Mg2Ag4Si2SeS7 [Pm]
functional: HSEsol
remark: doubtful: it includes the strain energy of another functional's geometry
energy of mixing ΔE_mix (reference states: MgAg2SiSe4 and MgAg2SiS4, both in space group Pmn21): 6.056 meV per atom